At the DFT-LDA level, AsCr2PS8 [Cm, #8] shows a maximum local spin moment of 2.467 Bohr magnetons.

According to HSE, a neutral N vacancy in K2NaAg3C6N6 [P-31m] (36-atom cell) (remark: doubtful: differences from other cells or methods may come from unequal k-meshes, smearings or other settings) has a maximum local spin moment of 1.682 Bohr magnetons.

According to HSEsol, the (010) surface of ClErO3Se [Pnma, #62] (10.4 Å film) has a maximum local spin moment of 2.956 Bohr magnetons.

At the GGA-PBEsol level, Co2P2O7 [C2/m] shows a maximum local spin moment of 2.567 Bohr magnetons.

At the HISS level, Cl6CrCs2Pb [I4/m, #87] shows a maximum local spin moment of 3.598 Bohr magnetons.

According to GGA-PBEsol, an In substitutional on Mn in Ca2MnO3 [P-3m1, #164] (1 in 4) has a maximum local spin moment of 4.280 Bohr magnetons.

According to r²SCAN+rVV10, At6VZr [P-31m, #162] has a maximum local spin moment of 2.555 Bohr magnetons.

According to BEEF-vdW, O16TiV7 [P1, #1] has a maximum local spin moment of 1.080 Bohr magnetons.